According to DFT (r2SCAN), the (102) surface of stannite Cu2ZnGeS4 (I-42m) has a surface formation energy of 0.6 J m⁻².